First-principles data

Ag2CdSiS4 (Pc) (temperature: 600, bands: hse06, carriers: electrons, doping: 19) was studied in strained cells' stresses (r²SCAN), where its input longitudinal modulus for the AMSET calculation equals 82 GPa.